Task: estimate the r2SCAN+rVV10 result for RbCuZrTe2S (Cmcm, orthorhombic).
Answer: reflectance at 450 nm 31 %, reflectance at 550 nm 39 %, reflectance at 633 nm 36 % and reflectance at 650 nm 36 %

Task: estimate the r²SCAN result for the Ca-Pd-Pt compound CaPdPt (Imma, orthorhombic).
Answer: reflectance at 450 nm 50 %, reflectance at 550 nm 55 %, reflectance at 633 nm 65 % and reflectance at 650 nm 66 %

Task: estimate the r²SCAN result for Ca2MgZn3 (R-3m).
Answer: reflectance at 450 nm 72 %, reflectance at 550 nm 77 %, reflectance at 633 nm 81 % and reflectance at 650 nm 80 %

Task: estimate the r²SCAN result for Mg5Sn6 (Immm).
Answer: reflectance at 450 nm 45 %, reflectance at 550 nm 87 %, reflectance at 633 nm 93 % and reflectance at 650 nm 93 %

Q: What does r2SCAN+rVV10 give for La3SeS3 (R-3, rhombohedral)?
A: The reflectance at 450 nm is 22 %, the reflectance at 550 nm is 19 %, the reflectance at 633 nm is 17 % and the reflectance at 650 nm is 16 %.

Q: What does r²SCAN give for Sc2Ni2Si (scandium nickel silicide) (C2/c, monoclinic)?
A: The reflectance at 450 nm is 48 %, the reflectance at 550 nm is 48 %, the reflectance at 633 nm is 53 % and the reflectance at 650 nm is 53 %.

Q: What does r²SCAN give for Ba2Pd6CuGe (C2/m)?
A: The reflectance at 450 nm is 54 %, the reflectance at 550 nm is 51 %, the reflectance at 633 nm is 52 % and the reflectance at 650 nm is 52 %.

Q: What does r²SCAN give for Ba2Au4Ge3As (P-4m2)?
A: The reflectance at 450 nm is 48 %, the reflectance at 550 nm is 46 %, the reflectance at 633 nm is 51 % and the reflectance at 650 nm is 53 %.

Q: What does r²SCAN give for the Y-Ag-Sn compound Y2AgSn (Amm2, orthorhombic)?
A: The reflectance at 450 nm is 39 %, the reflectance at 550 nm is 49 %, the reflectance at 633 nm is 51 % and the reflectance at 650 nm is 51 %.

Task: estimate the r2SCAN+rVV10 result for Ba2RhCuN (P4/mmm).
Answer: reflectance at 450 nm 48 %, reflectance at 550 nm 47 %, reflectance at 633 nm 48 % and reflectance at 650 nm 48 %

Task: estimate the r2SCAN+U result for ScV2O4 (scandium vanadium oxide) (I41/amd, tetragonal).
Answer: reflectance at 450 nm 18 %, reflectance at 550 nm 15 %, reflectance at 633 nm 13 % and reflectance at 650 nm 13 %

Q: What does r²SCAN give for the La-Ir-Ga-Sn compound LaIr2GaSn (P4/nmm, tetragonal)?
A: The reflectance at 450 nm is 51 %, the reflectance at 550 nm is 51 %, the reflectance at 633 nm is 52 % and the reflectance at 650 nm is 52 %.

Task: estimate the r²SCAN result for Ag5AuZn6 (Immm).
Answer: reflectance at 450 nm 57 %, reflectance at 550 nm 62 %, reflectance at 633 nm 80 % and reflectance at 650 nm 85 %

Q: What does r²SCAN give for the La-Au-Al compound LaAuAl (Pnma, orthorhombic)?
A: The reflectance at 450 nm is 52 %, the reflectance at 550 nm is 55 %, the reflectance at 633 nm is 53 % and the reflectance at 650 nm is 52 %.

Task: estimate the r²SCAN result for the Y-Pd-Ga compound Y2Pd5Ga5 (Pmmm, orthorhombic).
Answer: reflectance at 450 nm 43 %, reflectance at 550 nm 44 %, reflectance at 633 nm 57 % and reflectance at 650 nm 59 %

Task: estimate the r²SCAN result for the Mg-In-Ga compound Mg9InGa2 (P4/mmm, tetragonal).
Answer: reflectance at 450 nm 81 %, reflectance at 550 nm 80 %, reflectance at 633 nm 83 % and reflectance at 650 nm 83 %